Computed values

PtAl2 (Fm-3m), fluorite-type structure, under a constant hydrostatic pressure of 4 GPa, in tension along [100], other stresses relaxed, stress and strain counted from the hydrostatic state by r2SCAN (remark: past the first instability in r2SCAN) => distance between the Al-Al neighbours that the load stretches most (at 40% tensile strain) 4.093 Å, distance between the Al-Al neighbours that the load stretches most (at 42.5% tensile strain) 4.166 Å, distance between the Al-Al neighbours that the load stretches most (at 45% tensile strain) 4.239 Å, distance between the Al-Al neighbours that the load stretches most (at 47.5% tensile strain) 4.312 Å, distance between the Al-Al neighbours that the load stretches most (at 50% tensile strain) 4.386 Å, distance between the Al-Al neighbours that the load stretches most (at 52.5% tensile strain) 4.459 Å